First-principles data

amorphous HfO2 surface with an OH density of 6.7 nm⁻², tris(methylcyclopentadienyl)yttrium adsorbed on a full inhibitor layer of (dimethylamino)trimethylsilane (bound by SiMe3(NMe2) + H* → SiC3H9* + C2H7N; 2.5 per nm²), less one molecule per cell,, cell footprint 1.19 nm²; transition-state theory on HSE06-D3(BJ)//r2SCAN+rVV10 (remark: not checked against measurements; one patch of a glass that a learned potential made; with estimated vibrations); molecular desorption activation energy from the local Arrhenius slope at 250 °C: 1.14 eV; log10 of the molecular desorption rate constant in s⁻¹ at 150 °C: 4.7; log10 of the molecular desorption rate constant in s⁻¹ at 250 °C: 7.3; log10 of the molecular desorption rate constant in s⁻¹ at 350 °C: 9.0
amorphous Si3N4 surface with 4.3 NH2 nm⁻² and 4.3 NH nm⁻², H2O adsorbed on a full inhibitor layer of butyltrihydroxysilane (bound by Si(nBu)(OH)3 + NH2* → SiC4H11O3* + NH3; 3.4 per nm²), cell footprint 1.16 nm²; transition-state theory on ωB97M-V//r2SCAN+rVV10 (remark: r2SCAN+rVV10 missed its lab check on layers' densities and losses; one patch of a glass that a learned potential made; the slab has a lower form); molecular desorption activation energy from the local Arrhenius slope at 250 °C: 0.37 eV; log10 of the molecular desorption rate constant in s⁻¹ at 150 °C: 12.1; log10 of the molecular desorption rate constant in s⁻¹ at 250 °C: 12.9
bare amorphous Al2O3 surface, bis(ethylcyclopentadienyl)ruthenium adsorbed on a full inhibitor layer of aniline (bound by aniline → C6H6N* + H*; 2.7 per nm²), less one molecule per cell,, cell footprint 1.11 nm²; transition-state theory on HSE06-D3(BJ)//r2SCAN+rVV10 (remark: not checked against measurements; crowded by its periodic images; one patch of a glass that a learned potential made; with estimated vibrations); molecular desorption activation energy from the local Arrhenius slope at 250 °C: 1.33 eV; log10 of the molecular desorption rate constant in s⁻¹ at 150 °C: 2.3; log10 of the molecular desorption rate constant in s⁻¹ at 250 °C: 5.4; log10 of the molecular desorption rate constant in s⁻¹ at 350 °C: 7.4
bare TiN(100), MoO2Cl2 adsorbed on a full inhibitor layer of 1,2-ethanedithiol (bound by ethanedithiol → C2H5S2* + ½ H2; 3.4 per nm²), 1.78 nm² cell; transition-state theory on rev-vdW-DF2//r2SCAN+rVV10 (remark: not checked against measurements; the inhibitors move aside, over an unknown barrier; the reference layer relaxed to a lower form; with estimated vibrations); molecular desorption activation energy from the local Arrhenius slope at 400 °C: 1.63 eV; log10 of the molecular desorption rate constant in s⁻¹ at 250 °C: 3.4; log10 of the molecular desorption rate constant in s⁻¹ at 400 °C: 6.9; log10 of the molecular desorption rate constant in s⁻¹ at 550 °C: 9.1
OH-functionalized 4H-SiC(0001) with one group on each top-layer Si atom, tetrakis(tert-butoxo)hafnium adsorbed, cell footprint 1.80 nm²; transition-state theory on r2SCAN+rVV10 (remark: not checked against measurements; on the hexagonally stacked one of this polytype's two terraces); molecular desorption activation energy from the local Arrhenius slope at 250 °C: 0.77 eV; log₁₀ of the Arrhenius prefactor for desorption of the intact molecule, in s⁻¹, at 250 °C: 19.4; log10 of the molecular desorption rate constant in s⁻¹ at 150 °C: 10.2; log10 of the molecular desorption rate constant in s⁻¹ at 250 °C: 11.9; log10 of the molecular desorption rate constant in s⁻¹ at 350 °C: 13.1
clean cobalt (0001) surface, dicarbonyl(cyclopentadienyl)cobalt adsorbed on a full inhibitor layer of aniline (bound by aniline → C6H6N* + ½ H2; 2.0 per nm²), cell footprint 1.47 nm²; transition-state theory on optB88-vdW//r2SCAN+rVV10 (remark: not checked against measurements; the inhibitors move aside, over an unknown barrier; with estimated vibrations); molecular desorption activation energy from the local Arrhenius slope at 250 °C: 0.82 eV; log10 of the molecular desorption rate constant in s⁻¹ at 150 °C: 7.4; log10 of the molecular desorption rate constant in s⁻¹ at 250 °C: 9.3; log10 of the molecular desorption rate constant in s⁻¹ at 350 °C: 10.5
θ-TaN(0001), with a full layer of NH in the places of the next N, tetrakis(dimethylamido)hafnium adsorbed, 0.89 nm² cell; transition-state theory on optB88-vdW//r2SCAN+rVV10 (remark: not checked against measurements; a structure isn't fully relaxed; its electronic state is in doubt); molecular desorption activation energy from the local Arrhenius slope at 250 °C: 1.02 eV; log10 of the molecular desorption rate constant in s⁻¹ at 150 °C: 7.4; log10 of the molecular desorption rate constant in s⁻¹ at 250 °C: 9.7; log10 of the molecular desorption rate constant in s⁻¹ at 350 °C: 11.3; log10 of the molecular desorption rate constant in s⁻¹ at 450 °C: 12.4
clean molybdenum (110) surface, MoO2Cl2 adsorbed on a full inhibitor layer of 1-octanethiol (bound by OctSH → C8H17S* + ½ H2; 5.9 per nm²), less one molecule per cell,, cell footprint 1.54 nm²; transition-state theory on rev-vdW-DF2//r2SCAN+rVV10 (remark: not checked against measurements; it binds more strongly between the inhibitors; the adsorbed precursor has a lower state, perhaps behind a barrier; the reference layer relaxed to a lower form; with estimated vibrations); molecular desorption activation energy from the local Arrhenius slope at 400 °C: 0.46 eV; log10 of the molecular desorption rate constant in s⁻¹ at 250 °C: 11.9; log10 of the molecular desorption rate constant in s⁻¹ at 400 °C: 13.0
a-SiO2 substrate with 4.1 Si-CH3 sites per square nanometre, tetrakis(ethylmethylamido)hafnium adsorbed, cell footprint 1.45 nm²; transition-state theory on r2SCAN+rVV10 (remark: not checked against measurements; one patch of a glass that a learned potential made; the slab may have a lower form); molecular desorption activation energy from the local Arrhenius slope at 250 °C: 0.74 eV; log₁₀ of the Arrhenius prefactor for desorption of the intact molecule, in s⁻¹, at 250 °C: 19.2; log10 of the molecular desorption rate constant in s⁻¹ at 150 °C: 10.4; log10 of the molecular desorption rate constant in s⁻¹ at 250 °C: 12.1
clean tungsten (110) surface, MoCl5 adsorbed on a full inhibitor layer of (dimethylamino)dimethyl(3,3,3-trifluoropropyl)silane (bound by SiMe2(C2H4CF3)(NMe2) → SiC6H13NF3* + CH3*; 1.3 per nm²), less one molecule per cell,, cell footprint 1.48 nm²; transition-state theory on r2SCAN+rVV10 (remark: not checked against measurements; with estimated vibrations); molecular desorption activation energy from the local Arrhenius slope at 400 °C: 6.33 eV; log₁₀ of the Arrhenius prefactor for desorption of the intact molecule, in s⁻¹, at 400 °C: 18.7; log10 of the molecular desorption rate constant in s⁻¹ at 250 °C: -42.3; log10 of the molecular desorption rate constant in s⁻¹ at 400 °C: -28.7; log10 of the molecular desorption rate constant in s⁻¹ at 550 °C: -20.1
clean ruthenium (0001) surface, HfCl4 adsorbed on a full inhibitor layer of imidazole (bound by imidazole → C3H3N2* + ½ H2; 4.4 per nm²), less one molecule per cell,, cell footprint 1.57 nm²; transition-state theory on r2SCAN+rVV10 (remark: not checked against measurements; with estimated vibrations); molecular desorption activation energy from the local Arrhenius slope at 250 °C: 2.65 eV; log₁₀ of the Arrhenius prefactor for desorption of the intact molecule, in s⁻¹, at 250 °C: 17.6; log10 of the molecular desorption rate constant in s⁻¹ at 150 °C: -13.9; log10 of the molecular desorption rate constant in s⁻¹ at 250 °C: -7.9; log10 of the molecular desorption rate constant in s⁻¹ at 350 °C: -3.8
clean copper (111) surface, HfCl4 adsorbed on a full inhibitor layer of pinacolborane (bound by HBpin → BC6H12O2* + ½ H2; 2.7 per nm²), less one molecule per cell,, cell footprint 1.48 nm²; transition-state theory on rev-vdW-DF2//r2SCAN+rVV10 (remark: not checked against measurements; the inhibitors move aside, over an unknown barrier; with estimated vibrations); molecular desorption activation energy from the local Arrhenius slope at 250 °C: 1.03 eV; log10 of the molecular desorption rate constant in s⁻¹ at 150 °C: 4.5; log10 of the molecular desorption rate constant in s⁻¹ at 250 °C: 6.9; log10 of the molecular desorption rate constant in s⁻¹ at 350 °C: 8.5
OH-terminated wz-CoO(0001), 5.7 bridge-bonded OH per nm², a model for cobalt's native oxide, MoCl5 adsorbed on a full inhibitor layer of butylphosphonic acid (bound by BuPO3H2 → PC4H10O3* + H*; 2.8 per nm²), cell footprint 1.40 nm²; transition-state theory on HSE06-D3(BJ)//r2SCAN+rVV10 (remark: not checked against measurements; with estimated vibrations); molecular desorption activation energy from the local Arrhenius slope at 400 °C: 1.37 eV; log10 of the molecular desorption rate constant in s⁻¹ at 250 °C: 4.3; log10 of the molecular desorption rate constant in s⁻¹ at 400 °C: 7.3; log10 of the molecular desorption rate constant in s⁻¹ at 550 °C: 9.1
Si(100)-2×1 fully covered by H–Si–Si–OH dimers with the same orientation along the row, MoCl5 adsorbed on a full inhibitor layer of (dimethylamino)trimethylsilane (bound by SiMe3(NMe2) + H* → SiC3H9* + C2H7N; 3.4 per nm²), cell footprint 1.18 nm²; transition-state theory on optB88-vdW//r2SCAN+rVV10 (remark: not checked against measurements; with estimated vibrations); molecular desorption activation energy from the local Arrhenius slope at 400 °C: 0.67 eV; log10 of the molecular desorption rate constant in s⁻¹ at 250 °C: 10.1; log10 of the molecular desorption rate constant in s⁻¹ at 400 °C: 11.6; log10 of the molecular desorption rate constant in s⁻¹ at 550 °C: 12.4
amorphous Si2N2O substrate exposing 1.7 NH2, 3.4 OH and 3.4 NH sites per square nanometer, (1-ethyl-1,4-cyclohexadiene)(ethylbenzene)ruthenium adsorbed, cell footprint 1.18 nm²; transition-state theory on rev-vdW-DF2//r2SCAN+rVV10 (remark: not checked against measurements; one patch of a glass that a learned potential made; the slab has a lower form); molecular desorption activation energy from the local Arrhenius slope at 250 °C: 0.72 eV; log10 of the molecular desorption rate constant in s⁻¹ at 150 °C: 9.6; log10 of the molecular desorption rate constant in s⁻¹ at 250 °C: 11.3; log10 of the molecular desorption rate constant in s⁻¹ at 350 °C: 12.4; log10 of the molecular desorption rate constant in s⁻¹ at 450 °C: 13.2
La2O3(0001) (hexagonal, hydroxylated, 10.0 OH/nm²), MoCl5 adsorbed on a full inhibitor layer of aniline (bound by aniline + OH* → C6H6N* + H2O; 3.3 per nm²), less one molecule per cell,, cell footprint 1.20 nm²; transition-state theory on r2SCAN+rVV10 (remark: not checked against measurements; the adsorbed precursor is ionized, so this holds only at about one per cell; the slab has a lower form; the surface has many forms, and lower ones may exist; with estimated vibrations); molecular desorption activation energy from the local Arrhenius slope at 400 °C: 1.39 eV; log₁₀ of the Arrhenius prefactor for desorption of the intact molecule, in s⁻¹, at 400 °C: 16.5; log10 of the molecular desorption rate constant in s⁻¹ at 250 °C: 3.2; log10 of the molecular desorption rate constant in s⁻¹ at 400 °C: 6.2; log10 of the molecular desorption rate constant in s⁻¹ at 550 °C: 8.0
amorphous Ta2O5 with 4.7 OH per nm², carrying the product of O-H* + Ru(acac)3 → O-Ru(acac)2* + Hacac, H2 adsorbed, cell footprint 1.27 nm²; transition-state theory on r2SCAN+rVV10 (remark: not checked against measurements; a structure isn't fully relaxed; one patch of a glass that a learned potential made; the slab has a lower form); molecular desorption activation energy from the local Arrhenius slope at 250 °C: 0.62 eV; log₁₀ of the Arrhenius prefactor for desorption of the intact molecule, in s⁻¹, at 250 °C: 15.2; log10 of the molecular desorption rate constant in s⁻¹ at 150 °C: 7.8; log10 of the molecular desorption rate constant in s⁻¹ at 250 °C: 9.2; log10 of the molecular desorption rate constant in s⁻¹ at 350 °C: 10.2; log10 of the molecular desorption rate constant in s⁻¹ at 450 °C: 10.9
disordered RuO2 layer on Ru(0001), with 3.8 OH per nm² (a model of ruthenium's native oxide), MoCl5 adsorbed on a full inhibitor layer of 3-hexyne (bound by hexyne → C6H10*; 0.6 per nm²), 1.57 nm² cell; transition-state theory on rev-vdW-DF2//r2SCAN+rVV10 (remark: not checked against measurements; its electronic state is in doubt; one patch of a glass that a learned potential made; with estimated vibrations); molecular desorption activation energy from the local Arrhenius slope at 400 °C: 1.54 eV; log10 of the molecular desorption rate constant in s⁻¹ at 250 °C: 4.1; log10 of the molecular desorption rate constant in s⁻¹ at 400 °C: 7.5; log10 of the molecular desorption rate constant in s⁻¹ at 550 °C: 9.6
amorphous TiO2 surface with an OH density of 4.1 nm⁻², Mo(C6H6)2 adsorbed, cell footprint 1.46 nm²; transition-state theory on rev-vdW-DF2//r2SCAN+rVV10 (remark: not checked against measurements; a structure isn't fully relaxed; an electron probably moves on adsorption; one patch of a glass that a learned potential made; the adsorbed molecule is an ion); molecular desorption activation energy from the local Arrhenius slope at 250 °C: 1.05 eV; log10 of the molecular desorption rate constant in s⁻¹ at 150 °C: 4.0; log10 of the molecular desorption rate constant in s⁻¹ at 250 °C: 6.4; log10 of the molecular desorption rate constant in s⁻¹ at 350 °C: 8.0; log10 of the molecular desorption rate constant in s⁻¹ at 450 °C: 9.1